| Crystal | Space group | Case | Method | Result |
|---|---|---|---|---|
| PbSnGe2Te4 | R3m, no. 160 | temperature: 900, bands: hse06, carriers: electrons, doping: 19 | AMSET without the carriers' screening of phonons (r2SCAN's bands fitted to HSE06's, with spin-orbit coupling) | share of polar phonons in the pure crystal's scattering of electrons at 900 K 78 %; rate at which polar phonons scatter electrons in the pure crystal at 900 K 77.7 per ps; conductivity with 10¹⁹ electrons per cm³ at 900 K by AMSET 122 S/cm; Seebeck coefficient with 10¹⁹ electrons per cm³ at 900 K by AMSET -340 μV/K |
| Ag2MgSnTe4 | I-4 | temperature: 900, bands: hse06, carriers: electrons, doping: 19 | AMSET without the carriers' screening of phonons (r2SCAN's bands fitted to HSE06's, with spin-orbit coupling) | share of polar phonons in the pure crystal's scattering of electrons at 900 K 83 %; rate at which polar phonons scatter electrons in the pure crystal at 900 K 74.9 per ps; Seebeck coefficient with 10¹⁹ electrons per cm³ at 900 K by AMSET -329 μV/K |
| Ag2AlBO4 | I-4, no. 82 | - | AMSET without the carriers' screening of phonons (r2SCAN's bands fitted to HSE06's, with spin-orbit coupling) | share of polar phonons in the pure crystal's scattering of electrons at 900 K 98 %; ratio of the best axis's peak power factor with electrons at 900 K by AMSET to the worst axis's at that doping 1.2; peak power factor with electrons at 900 K by AMSET along the best axis 3.1 μW/(cm K²); conductivity with 10¹⁹ electrons per cm³ at 900 K by AMSET 14 S/cm; mobility with 10¹⁹ electrons per cm³ at 900 K by AMSET 9 cm²/(V s) |
| ordered Mg0.75Zn0.25O | Pm-3m, no. 221 | - | AMSET without the carriers' screening of phonons (r2SCAN's bands fitted to HSE06's, with spin-orbit coupling) | share of polar phonons in the pure crystal's scattering of electrons at 900 K 99 %; ratio of the best axis's peak power factor with electrons at 900 K by AMSET to the worst axis's at that doping 1.0; peak power factor with electrons at 900 K by AMSET along the best axis 2.2 μW/(cm K²); conductivity with 10¹⁹ electrons per cm³ at 900 K by AMSET 21 S/cm; mobility with 10¹⁹ electrons per cm³ at 900 K by AMSET 13 cm²/(V s) |